Compound	Space group	Case	Functional	Remark	ΔE^f (q = 0, hydrostatic, ΔV/V0 = -1.5%) [meV]	ΔE^f (q = 0, hydrostatic, ΔV/V0 = +1.5%) [meV]	Formation enthalpy change of the defect in charge state 0 with -2% equibiaxial strain in the (001) plane [meV]	Formation enthalpy change of the defect in charge state 0 with +2% equibiaxial strain in the (001) plane [meV]	Change in defect formation energy at -1% strain under uniaxial stress along [100] for charge state 0, most favorable orientation [meV]	Change in defect formation energy at +1% strain under uniaxial stress along [100] for charge state 0, most favorable orientation [meV]
4H-SiC	P63mc	Y on Si's site, in its lowest form at each charge	hybrid DFT (HSE06)	not checked against measurements	305	-299	818	-837	149	-179